Computed values

rev-vdW-DF2 predicts that the band of the bend of CH bonded to two C and Hf (the 5th highest in wavenumber of 5 such; 3 modes per cell) at the reacting site before the step O-Hf(C5H5)(OH)2* + H2O → O-Hf(OH)3* + CpH (earlier: HfCp(NMe2)3 binds at O-H and loses NMe2 as HNMe2, then H2O replaces the grafted group's NMe2 with OH, releasing HNMe2 (twice)) on α-cristobalite SiO2(101) with 4.9 single silanols per nm² (1.6 nm² cell) (remark: not checked against measurements) has an out-of-plane IR intensity per cell of 60 km/mol.